Relaxed structures from a DFT study of Ir on Zr's site at the prismatic ⟨a⟩ edge dislocation in Zr (P63/mmc)

They can include metastable forms and reference structures, such as a clean host or a free molecule. Learned potentials proposed many of the starting structures, and made any amorphous part.

The defect in the dipole's cell (IrZr647), relaxed in PBEsol with the first 420 atoms held:
648
Lattice="42.8226 0 0 1.4974 33.2304 0 0 0 10.2462" pbc="T T T"
Zr 35.514 1.585 0.002
Zr 22.397 1.718 0.001
Zr 38.797 1.658 0.001
Zr 19.105 1.843 0.001
Zr 42.098 1.768 0.001
Zr 2.595 1.905 0.001
Zr 5.899 1.98 0.001
Zr 9.207 1.999 0
Zr 12.515 1.992 0
Zr 15.815 1.95 0.001
Zr 27.325 4.314 0.002
Zr 30.59 4.271 0.002
Zr 33.858 4.281 0.002
Zr 37.131 4.336 0.002
Zr 24.057 4.397 0.002
Zr 40.414 4.427 0.001
Zr 20.778 4.509 0.001
Zr 0.894 4.551 0.001
Zr 17.471 4.646 0.001
Zr 4.231 4.682 0.001
Zr 7.544 4.727 0
Zr 10.853 4.735 0
Zr 14.162 4.714 0.001
Zr 28.981 7.032 0.002
Zr 32.212 7.011 0.002
Zr 35.45 7.041 0.002
Zr 25.745 7.098 0.002
Zr 38.702 7.116 0.001
Zr 22.488 7.199 0.002
Zr 41.988 7.227 0.001
Zr 19.185 7.325 0.002
Zr 2.51 7.369 0
Zr 5.886 7.537 -0.001
Zr 15.815 7.493 0.002
Zr 9.193 7.571 0
Zr 12.492 7.559 0
Zr 27.467 9.833 0.002
Zr 30.615 9.784 0.002
Zr 33.768 9.786 0.002
Zr 36.917 9.84 0.002
Zr 24.33 9.92 0.002
Zr 40.05 9.937 0.001
Zr 21.213 10.041 0.002
Zr 43.151 10.082 0
Zr 18.153 10.219 0.001
Zr 3.355 10.304 0
Zr 6.324 10.525 0
Zr 15.158 10.459 0
Zr 9.267 10.57 -0.001
Zr 12.204 10.558 0.001
Zr 38.373 12.695 0.002
Zr 22.896 12.801 0.002
Zr 41.447 12.831 0.001
Zr 1.659 13.036 0
Zr 19.847 12.976 0.001
Zr 4.687 13.236 0
Zr 16.818 13.181 0.001
Zr 7.727 13.33 0
Zr 10.751 13.344 0
Zr 13.777 13.309 0.001
Zr 42.86 15.772 0.001
Zr 18.414 15.911 0.001
Zr 3.085 15.954 0
Zr 15.351 16.044 0
Zr 6.154 16.076 0
Zr 9.221 16.135 0
Zr 12.281 16.124 0
Zr 1.485 18.677 0.001
Zr 4.565 18.797 0
Zr 16.923 18.771 0
Zr 7.654 18.88 0
Zr 10.747 18.906 0
Zr 13.839 18.861 0
Zr 2.952 21.513 0.001
Zr 6.061 21.604 0
Zr 12.302 21.647 0
Zr 15.416 21.59 0
Zr 9.18 21.653 0
Zr 1.312 24.213 0.001
Zr 4.434 24.31 0.001
Zr 17.028 24.303 0
Zr 7.579 24.374 0
Zr 10.735 24.395 0
Zr 13.888 24.37 0
Zr 2.624 26.989 0.001
Zr 5.873 27.066 0.001
Zr 9.109 27.109 0
Zr 12.341 27.111 0
Zr 15.57 27.069 0
Zr 43.692 29.613 0.001
Zr 4.163 29.723 0.001
Zr 17.263 29.738 0
Zr 7.441 29.791 0
Zr 10.717 29.817 0
Zr 13.992 29.8 0
Zr 41.984 32.232 0.001
Zr 22.217 32.285 0.001
Zr 2.478 32.367 0.001
Zr 18.929 32.405 0.001
Zr 5.774 32.464 0.001
Zr 9.064 32.509 0
Zr 12.359 32.514 0
Zr 15.648 32.483 0.001
Zr 37.167 0.782 2.563
Zr 20.722 0.927 2.562
Zr 40.465 0.885 2.563
Zr 0.959 1.019 2.562
Zr 17.437 1.04 2.562
Zr 4.252 1.104 2.562
Zr 7.548 1.144 2.562
Zr 10.858 1.146 2.562
Zr 14.158 1.115 2.562
Zr 28.945 3.427 2.563
Zr 32.221 3.416 2.563
Zr 35.497 3.45 2.563
Zr 25.674 3.481 2.563
Zr 38.778 3.525 2.563
Zr 22.4 3.577 2.563
Zr 42.074 3.641 2.563
Zr 19.111 3.702 2.562
Zr 2.565 3.772 2.562
Zr 5.868 3.815 2.562
Zr 9.192 3.811 2.562
Zr 12.52 3.81 2.562
Zr 15.829 3.793 2.562
Zr 30.59 6.118 2.563
Zr 33.822 6.127 2.563
Zr 24.126 6.227 2.563
Zr 27.36 6.154 2.563
Zr 37.06 6.177 2.563
Zr 20.871 6.325 2.563
Zr 40.314 6.259 2.563
Zr 0.78 6.364 2.562
Zr 4.149 6.444 2.561
Zr 7.514 6.436 2.561
Zr 10.855 6.436 2.562
Zr 14.204 6.439 2.563
Zr 17.565 6.43 2.563
Zr 32.183 8.837 2.564
Zr 25.886 8.916 2.563
Zr 29.029 8.854 2.564
Zr 35.339 8.866 2.564
Zr 38.481 8.937 2.563
Zr 22.765 9.011 2.563
Zr 41.598 9.038 2.562
Zr 19.672 9.122 2.563
Zr 1.852 9.156 2.561
Zr 7.788 9.242 2.561
Zr 10.742 9.245 2.56
Zr 13.693 9.245 2.559
Zr 4.849 9.253 2.56
Zr 16.643 9.253 2.563
Zr 36.851 11.641 2.563
Zr 24.39 11.719 2.563
Zr 39.957 11.738 2.563
Zr 21.299 11.835 2.563
Zr 43.042 11.869 2.562
Zr 3.256 12.031 2.561
Zr 18.245 11.991 2.562
Zr 6.252 12.135 2.561
Zr 9.245 12.12 2.561
Zr 12.247 12.128 2.562
Zr 15.234 12.129 2.562
Zr 41.419 14.58 2.563
Zr 19.847 14.716 2.562
Zr 1.649 14.751 2.562
Zr 4.686 14.91 2.562
Zr 16.806 14.877 2.562
Zr 7.721 14.977 2.562
Zr 10.741 14.984 2.562
Zr 13.764 14.97 2.562
Zr 42.862 17.494 2.562
Zr 18.396 17.64 2.562
Zr 3.083 17.668 2.562
Zr 6.146 17.778 2.561
Zr 9.209 17.829 2.561
Zr 12.265 17.821 2.561
Zr 15.333 17.754 2.562
Zr 1.455 20.429 2.563
Zr 16.929 20.532 2.562
Zr 4.534 20.555 2.562
Zr 7.631 20.631 2.562
Zr 13.832 20.615 2.561
Zr 10.731 20.654 2.562
Zr 2.863 23.314 2.562
Zr 6 23.404 2.562
Zr 12.303 23.443 2.561
Zr 15.45 23.387 2.561
Zr 9.15 23.45 2.561
Zr 43.78 26.027 2.563
Zr 4.234 26.131 2.562
Zr 17.187 26.119 2.561
Zr 7.483 26.199 2.562
Zr 10.718 26.221 2.562
Zr 13.95 26.192 2.561
Zr 42.052 28.706 2.563
Zr 2.528 28.824 2.562
Zr 18.88 28.819 2.561
Zr 5.808 28.908 2.562
Zr 15.611 28.906 2.561
Zr 9.079 28.956 2.562
Zr 12.346 28.957 2.561
Zr 40.349 31.346 2.563
Zr 20.542 31.496 2.562
Zr 43.67 31.486 2.562
Zr 4.143 31.59 2.562
Zr 17.265 31.596 2.562
Zr 7.425 31.656 2.562
Zr 10.708 31.683 2.562
Zr 13.991 31.662 2.562
Zr 35.515 1.585 5.125
Zr 22.397 1.718 5.124
Zr 38.797 1.658 5.125
Zr 19.105 1.843 5.124
Zr 42.098 1.768 5.124
Zr 2.595 1.905 5.124
Zr 5.899 1.98 5.124
Zr 9.207 1.999 5.123
Zr 12.515 1.992 5.123
Zr 15.815 1.95 5.124
Zr 27.325 4.314 5.125
Zr 30.59 4.271 5.125
Zr 33.857 4.28 5.125
Zr 37.131 4.336 5.125
Zr 24.057 4.397 5.125
Zr 40.414 4.427 5.124
Zr 20.778 4.509 5.124
Zr 0.894 4.551 5.124
Zr 17.471 4.646 5.124
Zr 4.231 4.682 5.124
Zr 7.544 4.728 5.123
Zr 10.853 4.735 5.123
Zr 14.162 4.714 5.124
Zr 28.981 7.032 5.125
Zr 32.212 7.011 5.125
Zr 35.45 7.041 5.125
Zr 25.745 7.098 5.125
Zr 38.702 7.116 5.125
Zr 22.489 7.199 5.125
Zr 41.988 7.227 5.124
Zr 19.185 7.325 5.125
Zr 2.51 7.369 5.123
Zr 5.886 7.537 5.122
Zr 15.815 7.493 5.125
Zr 9.193 7.571 5.123
Zr 12.492 7.559 5.123
Zr 27.467 9.833 5.125
Zr 30.615 9.784 5.125
Zr 33.768 9.786 5.125
Zr 36.917 9.84 5.125
Zr 24.33 9.92 5.125
Zr 40.05 9.937 5.124
Zr 21.213 10.041 5.125
Zr 43.151 10.082 5.123
Zr 18.153 10.219 5.124
Zr 3.355 10.304 5.123
Zr 6.324 10.525 5.123
Zr 15.158 10.459 5.123
Zr 9.267 10.57 5.123
Zr 12.204 10.558 5.124
Zr 38.373 12.694 5.125
Zr 22.896 12.801 5.125
Zr 41.447 12.831 5.124
Zr 1.659 13.036 5.123
Zr 19.847 12.975 5.125
Zr 4.687 13.236 5.123
Zr 16.818 13.181 5.124
Zr 7.727 13.33 5.123
Zr 10.75 13.344 5.123
Zr 13.776 13.309 5.124
Zr 42.86 15.772 5.124
Zr 18.414 15.911 5.124
Zr 3.085 15.954 5.123
Zr 15.351 16.044 5.124
Zr 6.154 16.076 5.123
Zr 9.221 16.135 5.123
Zr 12.281 16.124 5.123
Zr 1.485 18.677 5.124
Zr 4.565 18.797 5.123
Zr 16.923 18.771 5.124
Zr 7.654 18.88 5.123
Zr 10.747 18.906 5.123
Zr 13.839 18.861 5.123
Zr 2.952 21.513 5.124
Zr 6.061 21.604 5.123
Zr 12.302 21.647 5.123
Zr 15.416 21.59 5.123
Zr 9.18 21.653 5.123
Zr 1.312 24.213 5.125
Zr 4.434 24.31 5.124
Zr 17.028 24.303 5.123
Zr 7.579 24.374 5.123
Zr 10.735 24.395 5.123
Zr 13.888 24.37 5.123
Zr 2.624 26.989 5.124
Zr 5.873 27.066 5.124
Zr 9.109 27.109 5.123
Zr 12.341 27.111 5.123
Zr 15.57 27.069 5.123
Zr 43.693 29.613 5.124
Zr 4.163 29.723 5.124
Zr 17.263 29.738 5.123
Zr 7.441 29.791 5.123
Zr 10.717 29.817 5.123
Zr 13.992 29.8 5.123
Zr 41.984 32.232 5.124
Zr 22.217 32.285 5.124
Zr 2.478 32.367 5.124
Zr 18.929 32.405 5.124
Zr 5.774 32.464 5.124
Zr 9.064 32.509 5.124
Zr 12.359 32.514 5.123
Zr 15.648 32.483 5.124
Zr 37.167 0.782 7.686
Zr 20.722 0.927 7.685
Zr 40.465 0.885 7.686
Zr 0.959 1.019 7.685
Zr 17.437 1.04 7.685
Zr 4.252 1.104 7.685
Zr 7.547 1.144 7.685
Zr 10.857 1.146 7.685
Zr 14.158 1.115 7.685
Zr 28.945 3.427 7.686
Zr 32.221 3.416 7.686
Zr 35.497 3.45 7.686
Zr 25.674 3.481 7.686
Zr 38.778 3.526 7.686
Zr 22.4 3.577 7.686
Zr 42.074 3.641 7.686
Zr 19.111 3.702 7.685
Zr 2.565 3.772 7.686
Zr 5.868 3.815 7.685
Zr 9.192 3.811 7.685
Zr 12.52 3.81 7.685
Zr 15.829 3.793 7.685
Zr 30.59 6.118 7.686
Zr 33.822 6.127 7.686
Zr 24.126 6.227 7.686
Zr 27.36 6.154 7.686
Zr 37.06 6.177 7.686
Zr 20.871 6.325 7.686
Zr 40.314 6.259 7.686
Zr 0.78 6.364 7.685
Zr 4.149 6.444 7.684
Zr 7.513 6.436 7.684
Zr 10.855 6.436 7.685
Zr 14.203 6.439 7.686
Zr 17.565 6.43 7.686
Zr 32.183 8.837 7.687
Zr 25.886 8.916 7.686
Zr 29.029 8.854 7.687
Zr 35.339 8.866 7.687
Zr 38.481 8.937 7.686
Zr 22.765 9.011 7.686
Zr 41.598 9.038 7.685
Zr 19.672 9.122 7.686
Zr 1.852 9.156 7.684
Zr 7.788 9.242 7.684
Zr 10.742 9.245 7.683
Zr 13.693 9.245 7.682
Zr 4.849 9.253 7.683
Zr 16.643 9.253 7.686
Zr 36.851 11.641 7.686
Zr 24.39 11.719 7.686
Zr 39.957 11.738 7.686
Zr 21.299 11.835 7.686
Zr 43.042 11.869 7.685
Zr 3.256 12.031 7.684
Zr 18.245 11.991 7.685
Zr 6.252 12.135 7.684
Zr 9.245 12.12 7.684
Zr 12.247 12.129 7.685
Zr 15.234 12.129 7.685
Zr 41.419 14.58 7.686
Zr 19.847 14.716 7.685
Zr 1.649 14.751 7.685
Zr 4.686 14.91 7.685
Zr 16.806 14.877 7.685
Zr 7.721 14.977 7.685
Zr 10.741 14.984 7.685
Zr 13.764 14.969 7.685
Zr 42.862 17.494 7.685
Zr 18.396 17.64 7.685
Zr 3.083 17.668 7.685
Zr 6.146 17.778 7.684
Zr 9.209 17.829 7.684
Zr 12.265 17.821 7.684
Zr 15.333 17.754 7.685
Zr 1.455 20.429 7.686
Zr 16.929 20.532 7.684
Zr 4.534 20.555 7.685
Zr 7.631 20.631 7.685
Zr 13.832 20.615 7.684
Zr 10.731 20.654 7.685
Zr 2.863 23.314 7.685
Zr 6 23.404 7.685
Zr 12.303 23.443 7.684
Zr 15.45 23.387 7.684
Zr 9.15 23.45 7.684
Zr 43.78 26.027 7.686
Zr 4.234 26.131 7.685
Zr 17.187 26.119 7.684
Zr 7.483 26.199 7.685
Zr 10.719 26.221 7.684
Zr 13.95 26.192 7.684
Zr 42.052 28.706 7.686
Zr 2.528 28.824 7.685
Zr 18.88 28.819 7.685
Zr 5.808 28.908 7.685
Zr 15.611 28.906 7.684
Zr 9.079 28.956 7.684
Zr 12.346 28.957 7.685
Zr 40.349 31.346 7.686
Zr 20.542 31.496 7.685
Zr 43.67 31.486 7.686
Zr 4.143 31.59 7.685
Zr 17.265 31.596 7.685
Zr 7.425 31.656 7.685
Zr 10.708 31.683 7.685
Zr 13.991 31.662 7.685
Zr 32.233 1.546 0.002
Zr 25.673 1.62 0.001
Zr 28.948 1.56 -0.001
Zr 29.073 12.601 0.001
Zr 32.177 12.569 0.001
Zr 35.278 12.609 0
Zr 25.978 12.687 0.001
Zr 36.757 15.466 0.003
Zr 24.507 15.574 0.004
Zr 39.819 15.589 0.003
Zr 21.459 15.734 0.004
Zr 29.152 18.237 0.004
Zr 35.169 18.234 0.007
Zr 26.099 18.328 0.019
Zr 38.212 18.34 0
Zr 41.251 18.515 0
Zr 39.628 21.231 -0.001
Zr 21.61 21.376 0.001
Zr 42.683 21.391 0.003
Zr 18.519 21.498 0.002
Zr 32.133 23.974 0.023
Zr 37.98 23.961 0.019
Zr 23.271 24.089 0.015
Zr 41.021 24.099 0.003
Zr 28.755 26.777 0.014
Zr 32.102 26.776 0.007
Zr 38.833 26.774 0.003
Zr 22.065 26.885 0.011
Zr 42.171 26.883 0.004
Zr 18.807 26.987 0.003
Zr 27.11 29.416 0.006
Zr 33.76 29.405 0.007
Zr 37.084 29.408 0.003
Zr 40.38 29.477 0
Zr 20.536 29.636 0.001
Zr 28.785 32.102 0.001
Zr 32.089 32.077 0.001
Zr 35.398 32.084 0.003
Zr 38.688 32.138 0.001
Zr 25.503 32.172 0.002
Zr 26.306 23.95 0.064
Zr 35.028 23.962 0.057
Zr 30.642 21.296 0.293
Zr 27.293 0.74 2.562
Zr 30.581 0.716 2.563
Zr 33.878 0.726 2.563
Zr 24.01 0.811 2.562
Zr 27.491 11.63 2.563
Zr 30.608 11.578 2.563
Zr 33.734 11.582 2.563
Zr 32.159 14.314 2.563
Zr 29.065 14.351 2.563
Zr 35.251 14.364 2.563
Zr 25.983 14.451 2.562
Zr 38.34 14.456 2.564
Zr 22.907 14.568 2.563
Zr 30.624 17.074 2.563
Zr 33.676 17.087 2.562
Zr 27.558 17.17 2.562
Zr 36.75 17.184 2.563
Zr 24.489 17.322 2.562
Zr 39.815 17.316 2.563
Zr 21.444 17.487 2.562
Zr 32.176 19.825 2.563
Zr 29.092 19.884 2.562
Zr 35.154 19.913 2.563
Zr 38.193 20.039 2.563
Zr 26.107 20.088 2.562
Zr 23.083 20.243 2.562
Zr 41.222 20.247 2.563
Zr 20.021 20.412 2.561
Zr 33.358 22.618 2.562
Zr 36.46 22.727 2.563
Zr 28.101 22.766 2.562
Ir 30.742 22.949 2.564
Zr 24.849 22.951 2.562
Zr 39.491 22.984 2.564
Zr 21.738 23.165 2.561
Zr 42.559 23.185 2.563
Zr 18.603 23.297 2.561
Zr 30.457 25.603 2.562
Zr 33.802 25.681 2.563
Zr 37.076 25.72 2.564
Zr 27.097 25.78 2.561
Zr 23.789 25.881 2.562
Zr 40.459 25.894 2.563
Zr 20.455 26.008 2.561
Zr 28.801 28.521 2.563
Zr 32.078 28.497 2.563
Zr 35.405 28.513 2.563
Zr 25.459 28.576 2.562
Zr 38.725 28.565 2.563
Zr 22.159 28.71 2.562
Zr 30.431 31.234 2.563
Zr 33.734 31.235 2.563
Zr 27.131 31.272 2.562
Zr 37.048 31.259 2.563
Zr 23.836 31.371 2.562
Zr 30.641 21.295 4.832
Zr 32.233 1.546 5.124
Zr 25.673 1.62 5.124
Zr 28.948 1.56 5.126
Zr 29.073 12.601 5.125
Zr 32.177 12.569 5.125
Zr 35.278 12.609 5.125
Zr 25.978 12.687 5.125
Zr 30.635 15.384 5.129
Zr 33.686 15.397 5.13
Zr 27.574 15.463 5.129
Zr 36.757 15.465 5.124
Zr 24.507 15.574 5.121
Zr 39.819 15.588 5.124
Zr 21.459 15.734 5.121
Zr 29.152 18.237 5.12
Zr 32.136 18.222 5.131
Zr 35.169 18.234 5.118
Zr 26.099 18.327 5.106
Zr 38.212 18.34 5.125
Zr 23.054 18.49 5.128
Zr 41.251 18.515 5.125
Zr 19.998 18.651 5.127
Zr 33.631 21.043 5.136
Zr 27.669 21.058 5.127
Zr 36.615 21.076 5.134
Zr 24.661 21.214 5.149
Zr 39.628 21.231 5.128
Zr 21.61 21.376 5.123
Zr 42.683 21.391 5.124
Zr 18.519 21.498 5.122
Zr 26.306 23.95 5.061
Zr 32.132 23.975 5.103
Zr 35.028 23.963 5.072
Zr 37.98 23.961 5.109
Zr 23.271 24.089 5.109
Zr 41.021 24.099 5.124
Zr 20.165 24.203 5.124
Zr 25.375 26.776 5.138
Zr 28.754 26.777 5.11
Zr 32.101 26.776 5.119
Zr 35.459 26.776 5.128
Zr 38.833 26.774 5.125
Zr 22.064 26.885 5.113
Zr 42.171 26.883 5.123
Zr 18.807 26.987 5.12
Zr 27.11 29.417 5.119
Zr 30.427 29.412 5.134
Zr 33.76 29.405 5.118
Zr 37.084 29.408 5.123
Zr 23.823 29.507 5.127
Zr 40.381 29.476 5.126
Zr 20.536 29.636 5.123
Zr 28.784 32.102 5.125
Zr 32.089 32.077 5.125
Zr 35.398 32.084 5.123
Zr 38.689 32.138 5.125
Zr 25.503 32.172 5.124
Zr 29.176 24.005 5.256
Zr 27.288 0.737 7.686
Zr 30.587 0.712 7.686
Zr 33.879 0.722 7.686
Zr 24.01 0.809 7.685
Zr 27.491 11.629 7.686
Zr 30.609 11.578 7.686
Zr 33.734 11.583 7.686
Zr 32.164 14.317 7.686
Zr 29.058 14.354 7.686
Zr 35.257 14.372 7.686
Zr 25.976 14.453 7.686
Zr 38.341 14.458 7.686
Zr 22.904 14.565 7.685
Zr 30.615 17.112 7.686
Zr 33.676 17.118 7.686
Zr 27.554 17.191 7.685
Zr 36.744 17.181 7.686
Zr 24.497 17.302 7.685
Zr 39.813 17.312 7.686
Zr 21.444 17.474 7.685
Zr 29.166 19.904 7.685
Zr 32.073 19.908 7.686
Zr 35.134 19.909 7.686
Zr 26.103 20.012 7.685
Zr 38.196 20.038 7.686
Zr 23.055 20.239 7.684
Zr 41.225 20.252 7.686
Zr 20.013 20.42 7.685
Zr 30.666 22.646 7.686
Zr 33.597 22.646 7.684
Zr 27.697 22.704 7.686
Zr 36.517 22.749 7.686
Zr 24.783 23.04 7.685
Zr 39.489 23.003 7.687
Zr 21.728 23.174 7.684
Zr 42.559 23.183 7.686
Zr 18.595 23.296 7.684
Zr 33.759 25.629 7.687
Zr 27.159 25.667 7.685
Zr 30.478 25.699 7.686
Zr 37.083 25.712 7.686
Zr 23.713 25.897 7.684
Zr 40.47 25.903 7.686
Zr 20.44 26.021 7.685
Zr 28.765 28.507 7.686
Zr 32.115 28.487 7.686
Zr 35.406 28.496 7.686
Zr 25.472 28.566 7.685
Zr 38.719 28.557 7.686
Zr 22.155 28.703 7.685
Zr 30.43 31.237 7.686
Zr 33.745 31.224 7.686
Zr 27.125 31.264 7.686
Zr 37.047 31.253 7.686
Zr 23.835 31.371 7.685
Zr 29.176 24.007 10.118
Zr 30.635 15.384 10.243
Zr 33.686 15.398 10.242
Zr 27.574 15.463 10.243
Zr 32.135 18.223 10.241
Zr 23.054 18.49 10.243
Zr 19.998 18.651 10.244
Zr 33.632 21.043 10.235
Zr 27.669 21.058 10.243
Zr 36.615 21.076 10.238
Zr 24.661 21.213 10.222
Zr 20.165 24.202 10.245
Zr 25.375 26.776 10.232
Zr 35.459 26.776 10.244
Zr 30.427 29.412 10.239
Zr 23.823 29.507 10.243
